We ran r2SCAN+rVV10 on Rb2NaGaI4 [P2/m] and found that its volume is 41 A^3/atom.
When LaIrGa6 [#123] is calculated with r2SCAN, the perceptual lightness L* is 78, the CIELAB a* (+ red, − green) is 3, the CIE b* is 0.00 and the metric chroma C*_ab is 3.